Crystal  Space group  Case  Method  Remark  ¹⁷⁷Hf principal hyperfine coupling constant (smallest in magnitude) [MHz]  ¹⁷⁷Hf HFC principal value Aii (second largest in magnitude) [MHz]  ¹⁷⁷Hf HFC principal value Aii (greatest in magnitude) [MHz]
monoclinic HfO2  P21/c  W on Hf's site next to interstitial H, charge 0, spin 1/2, about C1 symmetry, nucleus: Hf with 7 O at 2.04 to 2.26 Å, 3.34 Å from the atom with the most spin  HSE06  hardly checked against measurements for such a metal; the isotropic part lacks core polarization  8.70  9.31  9.82